In$_2$MgGeN$_4$ in I$\bar{4}$2m, #121 by DFT (r2SCAN) => Debye temperature (elastic) 482.1 K
LiSb$_3$O$_4$Br$_2$ in Amm2, #38 by hybrid DFT (HSE06) => Debye temperature (elastic) 282.0 K
Zr2FeSi2 in C2/m by DFT (PBEsol) => Debye temperature (elastic) 543.2 K
Co$_4$Sc$_5$Si in P4/mmm, #123 by DFT (r2SCAN) => Debye temperature (elastic) 456.0 K
PbCo$_2$Mg in P4/mmm, #123 by DFT (PBEsol) => Debye temperature (elastic) 342.4 K
InGeBi in Cm, #8, at the lattice parameters of InGeSb by DFT (PBEsol) => Debye temperature (elastic) 179.6 K
W$_2$ZrNbC$_4$ in P2/m, #10 by DFT (PBEsol) => Debye temperature (elastic) 645.0 K
PtCoLa$_2$C in P4/mmm, #123, at the lattice parameters of La$_2$CoAuC by DFT (PBEsol) => Debye temperature (elastic) 246.8 K
rock-salt plutonium monoantimonide by DFT (PBEsol) => Debye temperature (elastic) 193.9 K
SnZnCl$_6$ in P312, #149 by DFT (PBEsol) => Debye temperature (elastic) 261.6 K
CrAl in P4/nmm by DFT-LDA => Debye temperature (elastic) 645.1 K
Mg$_4$Rb$_2$Cs$_2$Sb$_3$As in I4mm, #107, at the lattice parameters of Cs$_2$K$_2$Mg$_4$Sb$_3$As by HISS => Debye temperature (elastic) 191.2 K
MgPb$_4$S$_2$Se$_3$ in R$\bar{3}$m, #166 by hybrid DFT (HSE06) => Debye temperature (elastic) 224.2 K
GaBSb$_2$ in R3m, #160 by DFT (PBEsol) => Debye temperature (elastic) 307.4 K
V$_3$CAs in Cmcm, #63 by DFT (r2SCAN) => Debye temperature (elastic) 522.0 K
TiZnIn2 in P4/mmm by WC => Debye temperature (elastic) 345.3 K
Ni$_2$Au$_3$Ca in P6/mmm, #191, at the lattice parameters of BaAu$_3$Ni$_2$ by DFT (r2SCAN) => Debye temperature (elastic) 217.4 K
Mn$_2$BeSe$_2$Te in P3m1, #156 by DFT (r2SCAN) (remark: not the ground state) => Debye temperature (elastic) 228.0 K
TiCaN$_2$ in Pmmn, #59 by DFT (PBEsol) => Debye temperature (elastic) 574.3 K
Mo$_2$Ta$_5$ in C2/m, #12 by DFT (r2SCAN) => Debye temperature (elastic) 298.6 K
MoTaN$_2$ in P$\bar{6}$m2, #187 by DFT (PBEsol) => Debye temperature (elastic) 614.1 K
PdTiGe in P$\bar{6}$m2, #187 by SevenNet-0 (machine-learned potential) => Debye temperature (elastic) 286.6 K
AuPd$_2$Ta in I4/mmm, #139, at the lattice parameters of TaPd$_2$Cu by DFT (PBEsol) => Debye temperature (elastic) 364.3 K
γ-molybdenum monocarbide in P$\bar{6}$m2, #187 by DFT (PBEsol) => Debye temperature (elastic) 818.0 K [expt.: MoC (phase not stated): Debye temperature = 620 K]
InCu$_2$Mn$_6$ in Immm, #71 by DFT (PBEsol) (remark: not the ground state; doubtful) => Debye temperature (elastic) 480.9 K
As2S2Se in Pnnm by DFT (r2SCAN) => Debye temperature (elastic) 290.4 K
K2AlInSb2 in Cm by DFT (r2SCAN) => Debye temperature (elastic) 165.2 K
MgAs$_2$ in Cmce, #64, at the lattice parameters of MgP$_2$ by DFT (r2SCAN) => Debye temperature (elastic) 394.5 K
BAl$_3$SbAs$_3$ in P3m1, #156 by DFT (r2SCAN) => Debye temperature (elastic) 363.1 K
BiAsO$_4$ (bismuth(III) arsenate) in I4$_1$/amd, #141 by DFT (PBEsol) => Debye temperature (elastic) 319.1 K
Sc4AlSeS2 in P2/m by DFT (PBEsol) => Debye temperature (elastic) 435.5 K
WN$_2$ (tungsten dinitride) in R$\bar{3}$m, #166 by DFT (r2SCAN) => Debye temperature (elastic) 368.4 K